First-principles data

## Ra₂ScPtO₆ (Fm3̄m, No. 225), point defect Ir_Pt, site fraction 1/4
v2-sregTM results
largest spin moment on one atom: 1.332 μB

## W₃B₂ (P4/mbm, No. 127)
PBEsol results
bulk modulus: 351 GPa